Q: What does r2SCAN give for CeTiN<sub>2</sub> (No. 166)?
A: The volume per atom is 12.1 A^3/atom.

Task: estimate the r2SCAN result for La<sub>2</sub>NiP<sub>2</sub> (11-28) (No. 194) (nonmagnetic calculation).
Answer: electron work function 3.08 eV

Task: estimate the PBEsol result for columbite IrO<sub>2</sub>.
Answer: phonon-limited resistivity along the most conductive direction at 300 K, including spin-orbit coupling 35.16 uOhm cm, electrical resistivity anisotropy ratio (max/min) including spin-orbit coupling 6.98, ρ<sub>ph</sub>(77 K) from Ziman's formula (SOC included) 4.21 uOhm cm, temperature coefficient of resistivity (TCR) due to electron-phonon scattering at 300 K, including spin-orbit interaction 0.499 % per K, Drude momentum relaxation time at T = 300 K including spin–orbit interaction 22.9 fs and PBEsol plasma energy including spin-orbit coupling 1.81 eV

Q: What does Boltzmann equation in the hybrid HSE06, with Mn's mass set to 24.3 give for MgMnO<sub>2</sub> (No. 166) (temperature: 300, grain: 20, mass of: Mn, mass: 24.3) (remark: without scattering by spins)?
A: The orientationally averaged κ<sub>ph</sub> at T = 300 K from the BTE with HSE06 force constants and an artificial mass for one element is 20.32 W/m-K, the lattice thermal conductivity along the most conductive direction at 300 K from the Boltzmann transport equation (HSE06, atomic mass of one element changed) is 20.76 W/m-K, the lattice thermal conductivity along the least conductive direction at 300 K (BTE, HSE06, atomic mass of one element changed) is 20.10 W/m-K, the lattice thermal conductivity anisotropy ratio κ<sub>max</sub>/κ<sub>min</sub> at 300 K (BTE, HSE06, one element's mass changed) is 1.03, the HSE06-BTE mean phonon thermal conductivity κ<sub>ph</sub> at 300 K with no isotope disorder and the mass of one element substituted is 20.79 W/m-K and the a-axis phonon thermal conductivity κ<sub>ph</sub> at T = 300 K from HSE06 Boltzmann transport with one element's mass artificially changed is 20.10 W/m-K.

Q: What does r2SCAN give for Be<sub>2</sub>PdSe<sub>2</sub>S (No. 115)?
A: The magnetic moment is 0.00 μB/atom.

Task: estimate the r²SCANh result for Tl4ZrTi2O8 (C2/m).
Answer: formation enthalpy -2.35 eV/atom

Task: estimate the r2SCAN result for GaGeCN (01-15) (No. 160) (remark: may be polar).
Answer: surface formation energy 2.34 J/m^2

Task: estimate the PBEsol result for Ti<sub>4</sub>SiC<sub>3</sub> (10-15) (No. 194).
Answer: surface formation energy 3.06 J/m^2

Q: What does PBEsol, with HSE06's band energies give for CuBTe2 (I-42d) (carriers: holes)?
A: The mobility of holes along the most favourable axis, computed using full matrix elements is 3800 cm² V⁻¹ s⁻¹, the hole mobility perpendicular to the c axis in a tetragonal, trigonal or hexagonal crystal is 2400 cm² V⁻¹ s⁻¹, the c-axis hole mobility (tetragonal, trigonal or hexagonal crystal) is 3800 cm² V⁻¹ s⁻¹, the hole weighted mobility μ<sub>w</sub> (mobility × DOS mass^(3/2)) is 670 cm² V⁻¹ s⁻¹, the τ<sub>m</sub> (holes) is 540 fs and the magnitude of the Seebeck coefficient at a hole concentration of 10¹⁸ cm⁻³ in that model is 300 uV/K.

Task: estimate the DD-RSH-CAM result for Be<sub>6</sub>PN<sub>3</sub> (No. 206).
Answer: computed band gap 2.35 eV

Task: estimate the PBEsol result for Cr<sub>2</sub>AlB<sub>2</sub> (No. 65).
Answer: phonon-limited resistivity along the most conductive direction at 300 K 4.34 uOhm cm, ρ<sub>max</sub>/ρ<sub>min</sub> over crystal directions 9.84, Ziman resistivity ρ<sub>e</sub>-ph at T = 77 K 0.33 uOhm cm, phonon-limited (1/ρ)(dρ/dT) at T = 300 K 0.510 % per K, electron momentum relaxation time at 300 K (Drude model) 40.3 fs and PBEsol plasma energy 3.59 eV

Q: What does r2SCAN give for wurtzite MgTe?
A: The B<sub>0</sub> is 37 GPa.